cubic NbCo [Pm-3m], +1% uniaxial strain along [111]
functional: MACE-MPA-0 (machine-learned potential)
strain-induced change in total energy: 0.463 meV/atom
uniaxial stress (tension positive): 1.004 GPa